Calculated properties

r²SCAN run on O vacancy with 2 Al in place of Hf and Zr beside it near the interface of orthorhombic Hf0.5Zr0.5O2(100) on amorphous SiO2, located 0.3 Å inside the orthorhombic Hf0.5Zr0.5O2 layer from interface 1 (remark: one site in one model; not checked against measurements) finished: passivation reaction energy (negative if exothermic) exchanging atoms with fcc Al, hcp Hf and hcp Zr (Fermi level at mid-gap of orthorhombic Hf0.5Zr0.5O2) = 4.09 eV